crystal  space group  theory  result
CsBe2UCl8  R-3  r2SCAN+U  separation of the two highest valence bands in the VBM spin channel 0.00 eV; energy spacing ΔE between the α- and β-spin valence-band tops 1.96 eV
CsNiHfS3  P-1  r2SCAN meta-GGA  separation of the two highest valence bands in the VBM spin channel 0.06 eV
RbLiMnSe2  I-4m2  r2SCAN+rVV10  separation of the two highest valence bands in the VBM spin channel 0.56 eV
Cs2FeSnBr6  Immm  r2SCAN+U+rVV10  separation of the two highest valence bands in the VBM spin channel 0.27 eV
Na3MnRh2S6  C2/m  r2SCAN meta-GGA  separation of the two highest valence bands in the VBM spin channel 0.44 eV
CuCd2F8  C2/m  r2SCAN meta-GGA  separation of the two highest valence bands in the VBM spin channel 0.00 eV
MgMnVO4  C222_1  r2SCAN+U  separation of the two highest valence bands in the VBM spin channel 0.00 eV
AgIrF6  R-3  r2SCAN meta-GGA  separation of the two highest valence bands in the VBM spin channel 0.12 eV
MnTi2O5  Cmcm  r2SCAN+U  separation of the two highest valence bands in the VBM spin channel 0.00 eV
Magnéli phase Ti6O11  -  r2SCAN+U  separation of the two highest valence bands in the VBM spin channel 0.15 eV
TlSrCeCl6  P-31c  r2SCAN+U  separation of the two highest valence bands in the VBM spin channel 0.00 eV; energy spacing ΔE between the α- and β-spin valence-band tops 1.39 eV
Cu3ScO6  Cmmm  r2SCAN meta-GGA  separation of the two highest valence bands in the VBM spin channel 0.23 eV